DFT-r2SCAN gives LiCuUS₄ [Imm2] a Cu–S nearest-neighbor distance of 2.33 Å, a Li–S nearest-neighbor distance of 2.47 Å and a U–S nearest-neighbor distance of 2.62 Å. DFT-r2SCAN gives La2Zn2Ge [C2/m] a mean imaginary part of the interband dielectric function from 800 to 2500 nm of 40.